DFT results

- 4H-carborundum, titanium in an interstitial position, 4H polytype, charge +3, spin 1/2, about Cs symmetry, nucleus: C with 4 Si at 1.77 to 1.90 Å, 3.96 Å from the atom with the most spin: r2SCAN on HSE06 geometries (remark: a mean over unlike nuclei or directions) atomic spin population (Voronoi partitioning) 0.005 electrons
- diamond cubic elemental silicon, zirconium in an interstitial position, charge 0, spin 1, about C3v symmetry, nucleus: Si with 4 Si at 2.31 to 2.47 Å and 1 Zr at 2.53 Å, 2.53 Å from the atom with the most spin, mean of 3 alike: HSE06 hybrid DFT (remark: the ground state is unsure; not fully relaxed) atomic spin population (Voronoi partitioning) 0.052 electrons, s contribution to the site's PAW-sphere spin magnetisation 0.001 electrons, Np↑ − Np↓ in the atom's PAW sphere -0.005 electrons, d-projected spin magnetization within the atom's PAW sphere 0.013 electrons
- α-quartz SiO2 in P3221, Sn on Si's site next to interstitial O, charge +1, spin 1/2, about C1 symmetry, nucleus: Si with 4 O at 1.59 to 1.62 Å, 5.17 Å from the atom with the most spin: HSE06 hybrid DFT atomic spin population (Voronoi partitioning) 0.000 electrons
- β-trisilicon tetranitride, platinum in an interstitial position, charge -1, spin 1/2, about C3h symmetry, nucleus: Si with 4 N at 1.72 to 1.74 Å, 3.97 Å from the atom with the most spin, mean of 6 alike: DD-PBE0 on HSE06 geometries (remark: this charge is never the stable one) atomic spin population (Voronoi partitioning) 0.003 electrons
- monoclinic HfO2 in P21/c, As on O's site, charge 0, spin 1/2, on the O site with 3 Hf at a mean 2.08 Å, about C1 symmetry, nucleus: Hf with 6 O at 2.06 to 2.28 Å and 1 As at 2.50 Å, 2.5 Å from the atom with the most spin: HSE06 hybrid DFT (remark: this charge is never the stable one) atomic spin population (Voronoi partitioning) 0.069 electrons, s contribution to the site's PAW-sphere spin magnetisation 0.002 electrons, Np↑ − Np↓ in the atom's PAW sphere 0.005 electrons, d-projected spin magnetization within the atom's PAW sphere 0.044 electrons